Formula & Symmetry & System & Theory & Remark & Result & expt. \\
\hline
ScCuAsI & P-3m1 & - & r²SCAN & without LO-TO splitting & highest optical phonon frequency at Γ 277 1/cm & - \\
KNa$_{2}$Sb & Fm$\bar{3}$m & - & HSE & - & magnetization M 0.00 μB per atom & - \\
Li$_{2}$NiF$_{6}$ & P$\bar{3}$1m & temperature: 300 & r2SCAN+U & - & highest principal lattice thermal conductivity (LTC) at 300 K from an r2SCAN phonon BTE calculation 3.72 W/m-K; 300 K lattice thermal conductivity (LTC) in the lowest-κ direction from r2SCAN Boltzmann transport calculations 2.85 W/m-K; r2SCAN Boltzmann-transport lattice thermal conductivity anisotropy (highest/lowest direction) at 300 K 1.31; κ$_{L}$ (avg., isotopically pure, 300 K, r2SCAN-BTE) 3.16 W/m-K; mode-averaged phonon linewidth normalized by frequency at 300 K with the r2SCAN meta-GGA 5.5 %; Λ$_{50}$ at 300 K (phonon BTE, r2SCAN) 7.9 nm & - \\
PbBrCl & F$\bar{4}$3m & temperature: 300 & PET-OMAD, anharmonic (SCPH) (on a structure that the potential relaxed and DFT didn't) & - & lowest static mode wavenumber in the superlattice at 300 K from SCPH using a machine-learned force field 4 1/cm; static frequency of the softest cell-doubling mode at 300 K (SCPH, machine-learned potential) 14 1/cm; static SCPH frequency of the lowest zone-center optical mode (when polar) at 300 K using an MLIP 58 1/cm; lattice anharmonicity σ from SCPH calculations at 300 K with a machine-learned force field 0.51; vibrational free energy F$_{vib}$ at T = 300 K (SCPH, ML potential) -77.8 meV per atom & - \\
Hf$_{6}$RuPb$_{2}$ & P$\bar{6}$2m & - & anisotropic Eliashberg theory in PBEsol & - & critical temperature within the anisotropic Migdal–Eliashberg formalism 2.8 K & - \\
PdP2 & R-3 & - & r²SCAN & - & formation energy -0.23 eV atom⁻¹ & - \\
Hf$_{4}$CN$_{2}$S$_{2}$ & R$\bar{3}$m & - & r²SCAN & - & D$_{calc}$ 10.33 g cm⁻³; energy above the convex hull of competing phases 34 meV per atom; energy of cohesion 7.13 eV atom⁻¹; total DOS at the Fermi energy 0.06 per eV per atom & - \\
Cs$_{2}$BrClF$_{2}$ & R$\bar{3}$m & - & r²SCAN & - & formation energy -2.01 eV atom⁻¹ & - \\
LiPt$_{2}$Be & P4/mmm & - & r²SCAN & - & line resistivity at 8 nm linewidth and 300 K (square cross-section, r2SCAN) 13.6 μΩ·cm & - \\
K$_{4}$Na$_{4}$Ni$_{3}$Ga$_{4}$ & P$\bar{3}$m1 & - & r2SCAN+rVV10 & - & D$_{calc}$ 2.38 g cm⁻³; energy above the convex hull of competing phases 75 meV per atom; energy of cohesion 2.46 eV atom⁻¹; total DOS at the Fermi energy 0.50 per eV per atom & - \\
W$_{2}$Te$_{3}$O$_{15}$ & R$\bar{3}$c & element: Te & r2SCAN, harmonic & - & square root of the one-axis MSD of tellurium atoms at 298 K calculated with the r²SCAN functional 0.05 Å & - \\
PtTiS$_{4}$ & P$\bar{3}$m1 & - & r2SCAN+D4 & - & magnetization M 0.00 μB per atom & - \\
MgGa2Ge2O8 & P-3 & - & DD-r2SCANH with spin-orbit coupling & - & calculated E$_{g}$ 6.33 eV & - \\
Na$_{2}$PdGa & P6$_{3}$/mmc & - & r²SCAN & - & D$_{calc}$ 4.23 g cm⁻³; energy of cohesion 2.53 eV atom⁻¹; total DOS at the Fermi energy 0.389 per eV per atom & - \\
InGaS2 & R3m & - & r2SCAN+rVV10 & - & calculated E$_{g}$ 1.37 eV & - \\
NaInS$_{2}$ & R$\bar{3}$m & - & HSE & - & calculated E$_{g}$ 2.80 eV & band gap 2.3 eV \\
PtCdSb & F-43m & - & linear response in PBEsol & - & EPC constant λ 0.40 & - \\
SrMg$_{2}$Ga$_{2}$ & I4/mmm & - & GGA-PBEsol & - & magnetization M 0.00 μB per atom & - \\
KTa3O5F6 & P-6 & - & r2SCAN, of the electrons alone, at long wavelengths & - & refractive index 1.666; n$_{max}$ − n$_{min}$ 0.355 & - \\
LaPtIn & P$\bar{6}$2m & - & linear response in r2SCAN & - & EPC constant λ 0.59 & - \\
SrCaTl$_{16}$ & P4/mmm & - & r²SCAN & - & D$_{calc}$ 10.57 g cm⁻³; energy above the convex hull of competing phases 24 meV per atom; energy of cohesion 2.18 eV atom⁻¹; total DOS at the Fermi energy 0.48 per eV per atom & - \\
CsRu$_{2}$P$_{2}$ & I4/mmm & - & r²SCAN & - & D$_{calc}$ 5.74 g cm⁻³; energy above the convex hull of competing phases -94 meV per atom; energy of cohesion 4.75 eV atom⁻¹; total DOS at the Fermi energy 0.45 per eV per atom & - \\
YInTeO6 & P321 & - & r²SCAN & - & calculated smallest direct gap 3.47 eV; calculated band gap with SOC 3.43 eV & - \\
Cr$_{2}$Ir$_{2}$C & R$\bar{3}$m & - & r²SCAN & - & calculated E$_{g}$ 0.00 eV & - \\